First-principles data

r²SCAN run on HfO2 [Pca21], In on Hf's site, net spin 0 μB at charge -1 and 1 μB at charge -2 (remark: one charge is never the lowest (negative U); one charge would lose its carrier to a band; such values missed their lab check) finished: Franck–Condon shift dFC in charge state -1, from the geometry of charge state -2 = 0.77 eV, SHR in charge state -1, from the geometry of charge state -2 = 15, effective vibrational quantum ħΩ at charge -1 along the generalized coordinate Q between charge states -1 and -2 = 43 meV, effective vibrational quantum ħΩ at charge -2 along the generalized coordinate Q between charge states -1 and -2 = 21 meV, emission linewidth at 0 K for hole capture by the -2 charge state = 0.57 eV
HSE run on diamond cubic Si [Fd-3m], As on Si's site next to Se on Si's site, charge 0, spin 1/2, about C3v symmetry, nucleus: Si with 4 Si at 2.36 Å, 4.46 Å from the atom with the most spin, mean of 3 alike (remark: probably depends on the cell's size) finished: site spin magnetisation (Voronoi-cell integration) = 0.002 electrons, site-projected net spin of s character (PAW sphere) = 0.001 electrons
B3LYP-D4/C-PCM run on third activated complex of the reaction in which an aqueous HF₂⁻ ion breaks the tantalum–oxygen bond of the Ta₂O₅ model compound TaO(OH)₂-OTaO(OH)₂, 1 further explicit water, etchant at 1 mol/L, a path on which the metal first binds the new group; at this point: Ta-O breaks finished: internuclear distance of the scissile Ta–O bond to the leaving group = 3.153 angstrom, modulus of the imaginary frequency ωi = 61 cm-1
rev-vdW-DF2 run on the reaction SiH2Cl2* → SiHCl2* + H* on Si-terminated Mo3Si(110) precovered with 3.0 CO per nm², 1.35 nm² cell finished: length of the breaking Si-H bond in the transition state = 2.23 angstrom, modulus of the imaginary harmonic frequency of the transition structure on a rigid slab = 476 cm-1, Q_ads^TS (Bader, net) = -0.57 e, ZPE correction to Ea,fwd = -0.07 eV
HSE06 on r2SCAN geometries run on Ga1 P1 [F-43m], substitutional O on the P sublattice at an anti-phase boundary on (110), after in-plane rigid-body translation from the ideal configuration, in the +1 charge state (remark: not checked against measurements; the cell has little or no gap; the reference site may not be converged; the charge may not stay on the guest) finished: E_seg at the site nearest the fault plane, negative for binding = 0.773 eV, E_seg at the most stable site near the fault, negative for binding = -0.299 eV
r2SCAN-D4/SMD//B3LYP-D4 run on reaction of HF with Ge(SiH₃)(OH)₂–SiH₃ (model compound for SiGe) that cleaves the Ge–Si linkage in aqueous solution, 1 M etchant, 2 more waters treated explicitly, direct channel with no intermediate adduct, distinct from the lowest-lying path found (remark: this method missed its lab check; ωB97M-V's barriers for Ge and SiGe are far above those from measured etch rates) finished: free energy of activation ΔG_act (25 °C, max. rise from reactants or any prior minimum) = 150.3 kJ/mol
r²SCAN run on C [Fd-3m], interstitial copper, charge state q = 0, spin S = 1/2 (remark: rough, as its electronic state depends on the k-points) finished: distance between Cu and its 2 nearest C neighbours = 1.69 angstrom, interatomic distance r(Cu–C) to the 3rd through 4th closest C atoms = 1.76 angstrom, separation between copper and its 5th closest neighboring carbon atom = 1.85 angstrom, separation between copper and its 6th closest neighboring carbon atom = 1.86 angstrom
PBEsol on r2SCAN geometries run on N1 V1 [P-6m2], beryllium diffusing by the vacancy mechanism, replacing nitrogen, with a nitrogen-site vacancy as its partner (remark: not checked against measurements; a structure wasn't relaxed in its final electronic state; activation energies built on it missed their lab check) finished: barrier to migration parallel to the (001) plane = 3.08 eV, Em (3D), upper bound = 4.07 eV, highest saddle-point energy for solute jumps, relative to the most stable solute–vacancy pair = 2.08 eV
r2SCAN+rVV10 run on fluorinated ZnO(10-10) (wurtzite) with an F coverage of 11.9 nm⁻², etch step *ZnF + *O + HF(g) + H2O(g) → *ZnF-F + *O-H + H2O(g), where F is shared with Zn and Zn (HF splitting its H-F bond over ZnF and O, with H2O as the proton's relay), one Zn whose initial neighbour distances are O 1.88, O 1.93, O 1.99, F 2.05 Å, in a 1.34 nm² cell (remark: the surface is metastable, as it has a lower form) finished: change in outward dipole moment per cell after the reaction step and removal of any gaseous product, relative to the surface before the step = 0.15 e Å
HSE06 on r2SCAN geometries run on heavily doped Ge (Fd-3m) with Ti substituting for 1.56% of the host atoms (6.8×10²⁰ cm⁻³), periodic arrangement of neutral dopant atoms, undoped bulk r2SCAN cell dimensions, without spin-orbit coupling, E_CBM evaluated at L (remark: this method missed its lab check; other states lie between the host-like edges; the band edge that is followed isn't the host's outermost in this method) finished: calculated doping-induced band gap change between the host-like band edges = 0.217 eV
PBE0-D3(BJ)/SMD//B3LYP-D4 run on the aqueous cleavage of the Si-O bond of Si(OH)3-OB(OH)2 (a cluster model of borosilicate glass) by HO2⁻ (keeping its O-O bond), 3 further explicit waters, etchant at 1 mol/L, associative path (remark: this method missed its lab check) finished: free energy of activation ΔG_act (25 °C, max. rise from reactants or any prior minimum) = 60.1 kJ/mol, log10 of the per-bond transition state theory rate in s⁻¹ at 25 °C in 1 M etchant = 2.3
r2SCAN+rVV10 on rev-vdW-DF2 geometries run on one Ca atom on free-standing monolayer 1H-TaS2 with O in place of one S of the upper face (remark: not checked against measurements; noisy, as this method makes the sheet falsely magnetic) finished: crossing barrier from the upper face to the lower face, with the landed adatom as initial state = 5.66 eV, penetration barrier from below, relative to the landing site = 5.15 eV